DFT results

vdW-DF-C09 run on AgCuAu2Sn2 (Cmme), (110) surface, 10.6 Å film finished: work function = 4.46 eV
r²SCAN+rVV10 run on Zr4MnRh3 (P4/mmm), (110) surface, 6.8 Å film finished: work function = 3.97 eV
MS-PBEl run on TaNbAgS4 (P3m1, #156), two-dimensional crystal, 1 layer thick (remark: doubtful) finished: work function = 5.76 eV
DFT (r2SCAN) run on NiHfAs2 (Pnma, #62), (001) surface plane, film thickness 6.5 Å finished: work function = 4.99 eV
v2-sregTM run on CaSc4Ga5 (P4/mmm, #123), (110) surface plane, film thickness 9.5 Å finished: work function = 3.70 eV
r²SCAN+SOC run on AuInSb (P3m1, #156), (11-20) surface plane, film thickness 10.1 Å finished: work function = 4.53 eV
r²SCAN+rVV10 run on MnSnSe4 (P2/m, #10), two-dimensional crystal, 2 monolayers (remark: doubtful) finished: work function = 5.88 eV
DFT (PBEsol) run on La8Zn (I4/mmm, #139), (110) surface plane, film thickness 15.1 Å finished: work function = 2.97 eV
TM run on VRh5, (010) film, about 11 Å thick, with Pd for the outermost Rh finished: work function = 4.71 eV
hybrid DFT (HSE06) run on Sr3NiAu (C2/m, #12), (010) surface plane, film thickness 8.2 Å finished: work function = 2.50 eV
DFT (LDA) run on Ca5Ag4Zn (P4/mmm), (101) surface, 14.3 Å film finished: work function = 3.35 eV
DFT (PBEsol) run on NbWB (Cmcm, #63), (001) surface plane, film thickness 6.3 Å finished: work function = 3.90 eV
DFT (r2SCAN) run on Pd4Au3Sn (I4/mmm), (100) surface, 10.4 Å film finished: work function = 4.85 eV
WC run on Ag2AuIn (P3m1, #156), (11-20) surface plane, film thickness 4.5 Å finished: work function = 4.37 eV
DFT (r2SCAN) run on Sc6As2S (C2/m, #12), (010) surface plane, film thickness 7.4 Å finished: work function = 3.17 eV
hybrid DFT (HSE06) run on YNi4ZnSn2 (R-3m, #166), (11-20) surface plane, film thickness 10.5 Å finished: work function = 4.37 eV
DFT (PBEsol) run on TiNbCAs (P-6m2, #187), (11-20) surface plane, film thickness 4.9 Å finished: work function = 4.18 eV
DFT (r2SCAN) run on ZrIrAs (P-6m2, #187), (11-20) surface plane, film thickness 8.7 Å finished: work function = 4.05 eV
DFT (PBEsol) run on Hf4SnGe (P4/mcc, #124), (101) surface plane, film thickness 4.2 Å finished: work function = 4.01 eV
r²SCAN+D3(BJ) run on Nb2Mo3S7Se3, Nb_Se[0] defect (site 2 of 3) in a sheet, 30 atoms per supercell (remark: doubtful) finished: work function = 5.90 eV
DFT (r2SCAN) run on RhPt8Al2 (C2/m), (100) surface, 13.3 Å film finished: work function = 4.93 eV
hybrid DFT (HSE06) run on La8Al2Ge (C2/m, #12), (001) surface plane, film thickness 6.7 Å finished: work function = 3.08 eV
HISS run on Ir3Sn4 (R-3m), (10-11) surface, 7.1 Å film finished: work function = 4.47 eV
DFT (r2SCAN) run on Ti5Sb3, (101)-oriented slab, thickness: approx. 7 Å finished: work function = 3.98 eV
hybrid DFT (HSE06) run on Ag8Cu (P-31m, #162), (0001) surface plane, film thickness 6.9 Å (remark: doubtful) finished: work function = 4.38 eV
DFT (r2SCAN) run on Y3PtAu2In3 (P-62m, #189), (10-10) surface plane, film thickness 6.6 Å finished: work function = 3.35 eV
r²SCAN+rVV10 run on IrNi3B2 (C2/m, #12), (100) surface plane, film thickness 11.3 Å finished: work function = 5.19 eV
hybrid DFT (HSE06) run on Au5Ag2In3 (C2/c, #15), (001) surface plane, film thickness 5.2 Å finished: work function = 4.24 eV
hybrid DFT (HSE06) run on Mn2Fe3Co2 (C2/m), (110) surface, 3.8 Å film finished: work function = 3.77 eV
v2-sregTM run on CaIr2SiGe (I4mm, #107), (100) surface plane, film thickness 4.1 Å finished: work function = 4.41 eV
DFT (r2SCAN) run on ZrTiAg (P4/nmm, #129), (101) surface plane, film thickness 9.7 Å finished: work function = 3.75 eV
DFT (r2SCAN) run on IrB3 (P-6m2), (11-20) surface, 8.7 Å film finished: work function = 5.55 eV